Simulation summary

inverse Heusler Mn2CoGe, point defect Zn_Ge, 1 in 8 / GGA-PBEsol (remark: doubtful) / substitution energy E_sub: 0.5 eV